a parallel bilayer of CdBr2 in AbC AbC stacking, sites lettered from the bottom, anions in capitals by rev-vdW-DF2 (remark: not checked against measurements; sensitive to the choice of valence shells) => interlayer distance between facing atomic planes 3.135 Å
amorphous gallium zinc oxide (Ga:Zn = 1:2 in atomic ratio) with interstitial chlorine, site-averaged value by HSE06 (relaxed in HSE06) (remark: a learned potential made the glass; not checked against measurements; a lower hop is often missed; one hop doesn't show how mobile it is) => minimum migration barrier for a single Cl hop in the -1 charge state 0.87 eV
bilayer of BiTeCl (Te-Bi-Cl from the bottom) in AbC BaC stacking, stacking listed bottom to top, anions in uppercase by HSE06 on r²SCAN+rVV10 geometries (remark: not checked against measurements) => VBM energy at 0.24 of the way from Γ to K, with the vacuum level above the slab set to zero -7.368 eV, share of the VBM partial charge density in layer 1 from the bottom 5 %, share of the VBM partial charge density in layer 2 from the bottom 95 %, conduction band minimum at Γ relative to the top vacuum level -5.853 eV, contribution of layer 1 from the bottom to the conduction band minimum 94 %, contribution of layer 2 from the bottom to the conduction band minimum 6 %
(Al,Y):HfO2, tetragonal P42/nmc, 3.12% Al plus 3.12% Y cation-site substitution with compensating vacancies on 1.56% of O sites, 0 GPa, Hf30AlYO63 quasirandom supercell, single configuration by r²SCAN+rVV10 (remark: this method missed its lab check; the tetragonal cell is distorted, and is tetragonal only on average) => ΔE vs. Pca2_1 26.3 meV per formula unit
SiClI2* dissociation to SiI2* + Cl* on the Ti5Si3(0001) surface exposing both Si and Ti by harmonic transition-state theory on optB88-vdW//rev-vdW-DF2 (remark: the same calculation in rev-vdW-DF2 missed its lab check on barriers; the program warned about an electronic state; an earlier saddle may be higher; further bonds break past the saddle) => 200 °C forward rate constant, log10(k/s⁻¹) 11.5, 300 °C forward rate constant, log10(k/s⁻¹) 11.8, 400 °C forward rate constant, log10(k/s⁻¹) 11.9, base-10 logarithm of the per-site reverse rate constant in s⁻¹ at 300 °C and unit coverages -1.1
alpha-Al2O3 (R-3c), Mo incorporated on the Al sublattice (Mo(Al)), N↑ − N↓ equivalent to 3 μB at q = 0 and 2 μB at q = -1 by HSE06 + one-dimensional multiphonon theory (remark: the carrier changes its orbital on the way; from an extrapolated curve; such values missed their lab check badly, and real capture can be far faster) => electron capture cross section by direct multiphonon emission at room temperature for the defect in charge state 0 6.9e-17 cm², electron capture cross section by direct multiphonon emission at 150 K for the defect in charge state 0 9.5e-17 cm², electron capture cross section by direct multiphonon emission at 450 K for the defect in charge state 0 5.7e-17 cm², Cn (300 K, direct multiphonon capture, defect charge q = 0 before capture) 1.3e-09 cm³/s, Ea of the electron capture cross section around 300 K, defect initially in charge state 0 -0.01 eV
bare Ni(111), ordered monolayer of the carboxylic acid C5H10O2 (R-COOH → RCOO* + ½ H2, R = butyl), 4.81 molecules per nm², 1 per cell by optB88-vdW on rev-vdW-DF2 geometries (remark: not checked against measurements; noisy by about 0.05 eV) => substrate work function before coating 5.38 eV
pristine AlN(10-10), ordered monolayer of the carboxylic acid C13H10O2 (R-COOH → RCOO* + H*, R = biphenyl-4-yl, H* on a surface anion), grafting density 2.59 molecules/nm², 2 per simulation cell by BEEF-vdW on rev-vdW-DF2 geometries (remark: not checked against measurements) => energy change per molecule on reaction of the gas with the uncoated surface (negative if energy is released) -4.74 eV
amorphous In-Zn oxide (In:Zn = 1:1), O atom (bonded to 2 In and 2 Zn at 1.95 to 2.18 Å), defect-free, quenched sample 6 by DFT (r2SCAN) (remark: such values missed their lab check; a learned potential made the glass) => C_Q(¹⁷O) 2.31 MHz, electric field gradient asymmetry parameter 0.50
adsorbate-free Rh(111), Cl atom (in Cl2Ti; bonded to Ti, and to Rh of the surface; one of 2 alike) of the adsorbed product of the step TiCl3* → TiCl2* + Cl* (earlier: TiCl4 dissociates at its bond to Cl), surface coverage 1.01 nm⁻² by r²SCAN+rVV10 (remark: the product may have lower forms) => length of the Cl–Ti bond 2.32 Å, distance from adsorbate Cl to the bonded surface Rh atom 2.53 Å, height h above the top non-H atom of the adsorbate-free slab 2.6 Å
zincblende GaAs, Sn incorporated on the As sublattice (Sn(As)), N↑ − N↓ equivalent to 1 μB at q = 0 and 0 μB at q = -1 by hybrid DFT (HSE06) (remark: from an extrapolated curve; such barriers missed their lab check, and real ones can be far lower) => electron capture barrier from Marcus theory (initial charge state 0) 1.80 eV, classical barrier for hole capture at charge state -1 (configuration-coordinate diagram) 0.05 eV, Marcus barrier for valence-band hole capture by the -1 charge state 0.02 eV
Ti at the coincidence interface of Ru(0001) with N-terminated WC-type TaN(0001), substituting on the most open Ru site, one solute atom per 1.01 nm², matched at 16:13 surface cells, rotated by 13.9°, TaN strained by 2.2% and 2.2% by DFT (r2SCAN) (remark: not checked against measurements; an idealized interface, with no sites tried inside the TaN) => ΔE_seg (bulk Ru substitutional reference, negative = exothermic segregation) -0.38 eV